GaInO4Zn (space group #10), V_O-H_i complex, cation-ordered model, O sublattice site surrounded by 3 In + 1 Zn at 2.12 Å on average, spin moment 1 μB at charge +2 and 0 μB at charge +1, higher-energy local minimum at charge +1; DFT-HSE06 (remark: one charge is never the lowest (negative U); the pair isn't bound at some charges; such energies were too low in their lab check); vertical photoionization energy for electron emission from charge state +1 2.06 eV; vertical PL energy, valence band hole captured by the defect at q = +1 0.95 eV
a-SiO2 (4.1 OH/nm²), reaction [C2H3O2]* + HfCp2Me2 → Me* + [C2H3O2]Hf(C5H5)2Me (HfCp2Me2 = bis(cyclopentadienyl)dimethylhafnium) at a full inhibitor layer of acetic acid (bound by AcOH + OH* → C2H3O2* + H2O; 3.4 per nm²), less one molecule per cell,, 1.45 nm² supercell; optB88-vdW//r2SCAN+rVV10 (remark: not checked against measurements; from a constrained structure, not a true saddle; one patch of a glass that a learned potential made; the slab has a lower form; the true top may be higher); ETS relative to the separated reactants 0.82 eV; energy barrier with respect to the adsorbed state 1.84 eV